We ran rVV10 on a 2D form of trigonal InGeS3 in P-31m, #162 (thickness 1 layer) and found that its cleavage energy E_cl is 0.3 J/m^2.
When the (11-20) face of delta-Pd2Al3 (film 4.2 angstroms in thickness) is calculated with DFT-LDA, the E_vac − E_F is 4.9 eV.
When the (110) face of tetragonal Be2SeTe in I-42d, #122 (film 5.7 angstroms in thickness) is calculated with HSE, the calculated band gap is 2.2 eV.
We ran HSE12s on Ti substituting for Mo in rhombohedral Mo3Te4 in R-3, #148 (site fraction 1/12) and found that its calculated HOMO-LUMO energy gap ΔE_HL is 0.000 eV.
When Sb substituting for vanadium in trigonal MoVSe3Te in P3m1, #156 (site fraction 1/4) is calculated with r2SCAN+rVV10, the electronic DOS in a window of about ±0.4 eV centered on the Fermi energy is 0.284 states/eV per atom, the spin polarization P close to the Fermi level is 9.81 %, the total spin magnetic moment of the cell is 3.644 μ_B and the largest local spin magnetic moment μ_spin is 1.360 μ_B.
When orthorhombic Mg5SSe4 in Imm2, #44 is calculated with r²SCAN, the calculated band gap is 3.3 eV.
We ran HSE on the (11-20) surface of YAgSe2 in P-3m1 (16.1 Å film) and found that its mean distance to the closest neighbouring atom is 2.741 Å, its slab thickness d between the centres of the outermost atoms is 14.73 Å and its shortest interatomic contact is 2.595 Å.
When the (100) face of tetragonal BaMgPtGe2 in I-4m2, #119 (film 6.6 angstroms in thickness) is calculated with GGA-PBEsol, the specific surface energy is 0.9 J/m^2.
We ran r2SCAN+SOC on the neutral Kr interstitial in monoclinic ZnMoO4 (zinc molybdenum oxide) in C2/m, #12 (24-atom supercell, referenced to the pure elements) and found that its E_f is 2.6 eV.
We ran GGA-PBEsol on SrMg2F6 in P-31m and found that its Hill shear modulus is 32.72 GPa, its modulus of elasticity (Hill average) is 85.27 GPa, its C11 is 122.8 GPa, its C12 is 55.63 GPa, its C13 is 53.02 GPa and its C33 is 89.47 GPa.
We ran rVV10 on In substituting for Sn in triclinic TlSnCl3 (thallium trichlorostannate) in P-1, #2 (site fraction 1/6) and found that its total spin magnetic moment of the cell is 1 μ_B and its largest local spin magnetic moment μ_spin is 0.282 μ_B.
We ran SevenNet-l3i5 (machine-learned potential) on tetragonal AuAl8 in I4/mmm, #139 and found that its Hill shear modulus is 6.52 GPa, its modulus of elasticity (Hill average) is 19.03 GPa, its C11 is 87.53 GPa, its C12 is 82.00 GPa, its C13 is 64.45 GPa and its C33 is 106.1 GPa.